Crystal & Method & Remark & Reaction barrier measured from the adsorbed reactant [eV] \\
\hline
the reaction NO* → N* + O* on Al-terminated θ-CuAl2(001) & r2SCAN+rVV10//rev-vdW-DF2 & the same calculation in rev-vdW-DF2 missed its lab check; the saddle has no imaginary mode on a rigid slab; the surface itself rearranges & 0.22 \\